Calculated properties

r²SCAN+rVV10 predicts that MnTe2Y6 (space group P-62m, No. 189) has a mean Bader charge (Y) of 1.07 e, a mean Bader charge (Mn) of -2.79 e and a mean Bader charge (Te) of -1.83 e.

DFT (r2SCAN) predicts that La3Mg4Zn4 (space group Immm, No. 71) has a mean Bader charge (La) of 1.16 e, a mean Bader charge (Mg) of 1.27 e and a mean Bader charge (Zn) of -2.14 e.

DFT (r2SCAN) predicts that Co3Fe4 (space group R3m, No. 160) has a mean Bader charge (Fe) of 0.13 e and a mean Bader charge (Co) of -0.17 e.

DFT (r2SCAN) predicts that Y3Zn (space group Immm, No. 71) has a mean Bader charge (Zn) of -1.99 e.

r²SCAN+rVV10 gives C4H5NO3 (space group P212121) a mean Bader charge (C) of 0.74 e, a mean Bader charge (H) of 0.21 e, a mean Bader charge (O) of -1.07 e and a mean Bader charge (N) of -0.76 e.

r²SCAN+rVV10 gives Rb2SbCl3F2 (space group P-1) a mean Bader charge (Rb) of 0.88 e, a mean Bader charge (Sb) of 1.94 e, a mean Bader charge (Cl) of -0.72 e and a mean Bader charge (F) of -0.77 e.

DFT (r2SCAN) gives YPtGa4 (space group Cmcm) a mean Bader charge (Y) of 1.67 e, a mean Bader charge (Pt) of -1.61 e and a mean Bader charge (Ga) of -0.01 e.

DFT (r2SCAN) predicts that Cu2SbY5 (space group I4/mcm, No. 140) has a mean Bader charge (Y) of 1.33 e, a mean Bader charge (Cu) of -2.08 e and a mean Bader charge (Sb) of -2.24 e.

r²SCAN+U gives Br6HgKU (space group P-31c, No. 163) a mean Bader charge (K) of 0.88 e, a mean Bader charge (Hg) of 0.10 e, a mean Bader charge (U) of 2.29 e and a mean Bader charge (Br) of -0.54 e.

DFT (r2SCAN) predicts that AcAl3CaO7 (space group P21, No. 4) has a mean Bader charge (Ca) of 1.65 e, a mean Bader charge (Al) of 2.55 e, a mean Bader charge (Ac) of 2.33 e and a mean Bader charge (O) of -1.66 e.

DFT (r2SCAN) predicts that IKNiO6 (space group P312, No. 149) has a mean Bader charge (K) of 0.90 e, a mean Bader charge (Ni) of 1.57 e, a mean Bader charge (I) of 3.58 e and a mean Bader charge (O) of -1.01 e.

r²SCAN+rVV10 predicts that Bi2CuSr6 (space group P-62m, No. 189) has a mean Bader charge (Sr) of 1.19 e, a mean Bader charge (Cu) of -2.82 e and a mean Bader charge (Bi) of -2.16 e.

DFT (r2SCAN) predicts that Si2Ti2V (space group P4/mbm, No. 127) has a mean Bader charge (Ti) of 1.23 e, a mean Bader charge (V) of 0.55 e and a mean Bader charge (Si) of -1.51 e.

DFT (r2SCAN) predicts that C3Ga3Hf4Ta2 (space group C2/c, No. 15) has a mean Bader charge (Hf) of 1.67 e, a mean Bader charge (Ta) of 1.34 e, a mean Bader charge (Ga) of -0.96 e and a mean Bader charge (C) of -2.16 e.

r²SCAN+rVV10 gives C18H26 (space group P-1, No. 2) a mean Bader charge (C) of -0.03 e and a mean Bader charge (H) of 0.02 e.

DFT (r2SCAN) predicts that Ca2Au2InGa3 (space group Cm) has a mean Bader charge (Ca) of 1.39 e, a mean Bader charge (Au) of -1.31 e, a mean Bader charge (In) of 0.01 e and a mean Bader charge (Ga) of -0.06 e.